Simulation summary

Task: estimate the r²SCAN result for rhombohedral yttrium monoxide (YO) (space group #166).
Answer: compression modulus 113 GPa

Q: What does r²SCAN give for Ge3Si9N16 (space group P-6)?
A: The compression modulus is 240 GPa.

Task: estimate the r²SCAN+rVV10 result for triclinic Be11 Cs2 Hf12 Hg1 Ni1 Te12 (space group #1).
Answer: compression modulus 38 GPa

Q: What does r²SCAN give for Ca15Ge9O32 (space group P1)?
A: The compression modulus is 88 GPa.